Calculated properties

Co at the Σ3 (111)[1-10] symmetric tilt grain boundary (coherent twin) in fcc Rh, substituting for Rh, 3.2 solute atoms per nm² by LDA + Landauer transport (remark: the same calculation in r2SCAN missed its lab check on pure metals' clean boundaries; what a magnetic solute adds depends strongly on the functional; may not be converged) => ΔRA relative to the clean boundary 0.0757 fΩ m², area-normalized resistance 0.153 fΩ m², average probability of electron reflection 25.2 %, Landauer conductance per unit area 1.648 ×10¹⁵ S/m²
Mn impurity in a Σ5(001) twist boundary of FCC Ir, substituting for Ir, 2.71 solute atoms per nm² by r2SCAN + Landauer transport (remark: this method missed its lab check on pure metals' clean boundaries; what a magnetic solute adds depends strongly on the functional; may not be converged) => ΔRA relative to the clean boundary 0.164 fΩ m², area-normalized resistance 0.768 fΩ m², average probability of electron reflection 60.9 %, Landauer conductance per unit area 0.7926 ×10¹⁵ S/m²